Simulation summary

crystal	space group	method	near-Fermi-level density of states (DOS, window half-width ≈ 0.2 eV) [states/eV per atom]
Ge$_{3}$Ta$_{5}$Ti	R3	PBEsol	0.478